Formula, Symmetry, System, experimental value, Method, Conduction band minimum below the vacuum level [eV]
orthorhombic disilver sulfide(1 0 0), "Cmcm, No. 63", film thickness 4.6 Å, Ag2S (P21/c): electron affinity 3.66 eV, DFT-PBE, 3.55